When the reaction O-H* + Ru(chd)(CO)3 → O-Ru(CO)3(chd·H)* (Ru(chd)(CO)3 = tricarbonyl(1,3-cyclohexadiene)ruthenium) at a full inhibitor layer of butylphosphonic acid (bound by BuPO3H2 + OH* → PC4H10O3* + H2O; 3.4 per nm²) on amorphous SiO2 with 4.1 OH per nm² (1.45 nm² cell, gas at 10 Pa) is calculated with transition-state theory on optB88-vdW//r2SCAN+rVV10 (remark: not checked against measurements; from a constrained structure, not a true saddle; one patch of a glass that a learned potential made; the slab has a lower form; with estimated vibrations), the base-10 logarithm of the unimolecular rate constant from the adsorbed state in s⁻¹ at 250 °C is -36.5. When the reaction RuCpEt(CO)2 → Ru(C5H5)Et(CO)* + CO (RuCpEt(CO)2 = dicarbonyl(cyclopentadienyl)(ethyl)ruthenium) on a-Si3N4 with 4.3 NH2/nm² and 4.3 NH/nm² (1.16 nm² surface unit cell, gas-phase pressure of 10 Pa) is calculated with transition-state theory on optB88-vdW//r2SCAN+rVV10 (remark: r2SCAN+rVV10 missed its lab check on sticking probabilities; an approximate top, which may be no true saddle; its edge-sharing tetrahedra may be unusually reactive; one patch of a glass that a learned potential made; the slab has a lower form; with estimated vibrations), the base-10 logarithm of the unimolecular rate constant from the adsorbed state in s⁻¹ at 250 °C is -6.7.